| Crystal | Case | Functional | Remark | Result |
|---|---|---|---|---|
| Mo((CH3)3CN)2(N(CH3)2)2 adsorbed on Mo(110) precovered with 1.1 (CH3)3CN per nm² | surface cell area 1.75 nm² | rev-vdW-DF2 | this method missed its lab check on clean surfaces; an adsorbed state may be short-lived | chemisorption or physisorption energy (negative if bound) -4.26 eV; change in adsorbate binding energy from the clean surface (positive = weakened, negative = strengthened) 0.42 eV |
| NH2 adsorbed on Si(110)-(1×1)-H with monolayer H termination of the top Si atoms | molecular adsorption, coverage 0.80 nm⁻² | rev-vdW-DF2//r2SCAN+rVV10 | not checked against measurements; at best metastable, as a reacted form is lower in r2SCAN+rVV10; a bond of the surface opens | E_slab+ads − E_slab − E_ads,free -1.53 eV |
| C2H2 adsorbed on hydroxylated anatase TiO2(001), with 4.7 terminal OH per nm² | coverage 0.78 per nm², intact | r2SCAN+rVV10 | not checked against measurements; the real surface's reconstruction is left out | E_slab+ads − E_slab − E_ads,free -0.36 eV |
| H2O on OH/H-terminated GaN(10-10), one OH per top Ga and one H per top N | molecular adsorption, coverage 1.01 nm⁻² | ωB97M-V//r2SCAN+rVV10 | not checked against measurements | E_slab+ads − E_slab − E_ads,free -0.63 eV |
| adsorbed H2S on β-Si3N4(0001) with surface densities of 6.0 nm⁻² OH and 6.0 nm⁻² NH | molecular adsorption, coverage 0.67 nm⁻² | ωB97M-V//r2SCAN+rVV10 | not checked against measurements; the surface is metastable, as it has a lower form | E_slab+ads − E_slab − E_ads,free -0.32 eV |
| TiCl4 on OH-terminated hexagonal La2O3(0001) with 10.0 OH per square nanometre | molecular adsorption, coverage 0.83 nm⁻² | HSE06-D3//r2SCAN+rVV10 | not checked against measurements; one of several forms of this termination; the surface is metastable, as it has a lower form; a bond of the surface opens | E_slab+ads − E_slab − E_ads,free -4.01 eV |
| Si(OEt)4 adsorbed on α-cristobalite SiO2(101) with 2.4 OSiMe3 and 2.4 OH per nm² | coverage 0.61 per nm², intact | ωB97M-V//r2SCAN+rVV10 | not checked against measurements; one of several forms of this termination | E_slab+ads − E_slab − E_ads,free -1.04 eV |
| PhSH adsorbed on amorphous Al2O3 with 7.2 OH per nm² | coverage 0.90 per nm², intact | ωB97M-V//r2SCAN+rVV10 | not checked against measurements; one small patch, and a learned potential made the glass; the surface is metastable, as it has a lower form | E_slab+ads − E_slab − E_ads,free -1.13 eV |
| trisilylamine adsorbed on bare monoclinic HfO2(-111) | molecular adsorption, coverage 0.76 nm⁻² | RPBE-D3//r2SCAN+rVV10 | not checked against measurements; at best metastable, as a reacted form is lower in r2SCAN+rVV10 | E_slab+ads − E_slab − E_ads,free -1.28 eV |
| RuO4 on the (0001) surface of ruthenium precovered with 7.9 hydrogen atoms per nm² | surface cell area 1.02 nm² | RPBE//rev-vdW-DF2 | the same calculation in rev-vdW-DF2 missed its lab check on clean surfaces; an adsorbed state may be short-lived; it may split as it lands | chemisorption or physisorption energy (negative if bound) -2.34 eV |
| N(CH3)3 adsorbate on the Al/Co-terminated CoAl(110) facet | - | rev-vdW-DF2 | this method missed its lab check | chemisorption or physisorption energy (negative if bound) -0.93 eV; energy of formation from CH4(g), NH3(g) and H2(g) 1.69 eV |
| BCl3 adsorbed on a clean amorphous InGaZnO4 surface | molecular adsorption, coverage 0.86 nm⁻² | RPBE-D3//r2SCAN+rVV10 | not checked against measurements; partly dissociated, with a bond stretched by over 18%; one small patch, and a learned potential made the glass; at best metastable, as a reacted form is lower in r2SCAN+rVV10 | E_slab+ads − E_slab − E_ads,free -1.82 eV |
| CH3F adsorbed on Al-terminated γ-TiAl(110) | - | optB88-vdW//rev-vdW-DF2 | the same calculation in rev-vdW-DF2 missed its lab check | chemisorption or physisorption energy (negative if bound) -0.31 eV; energy of formation from CH4(g), HF(g) and H2(g) 0.77 eV |
| atomic oxygen on the bare Rh(111) surface | 1.01/nm² coverage | vdW-DF2 | the same calculation in r2SCAN+rVV10 missed its lab check | E_slab+ads − E_slab − E_ads,free -4.76 eV; adsorption energy using one-half the total energy of free O2 as the zero -2.06 eV |
| WOI4 adspecies on the Si termination of tetragonal WSi2(112) | - | r2SCAN+rVV10//rev-vdW-DF2 | the same calculation in rev-vdW-DF2 missed its lab check; the surface itself rearranges; some starts fell apart, so it may be short-lived | chemisorption or physisorption energy (negative if bound) -4.11 eV; E_f (vs. W(s), HI(g), H2O(g), H2(g)) -5.14 eV |
| (2,4-dimethylpentadienyl)(ethylcyclopentadienyl)ruthenium adsorbed on W(110), with half a layer of O in threefold hollows (2×1) | molecular adsorption, coverage 0.88 nm⁻² | r2SCAN+rVV10 | not checked against measurements | E_slab+ads − E_slab − E_ads,free -1.19 eV |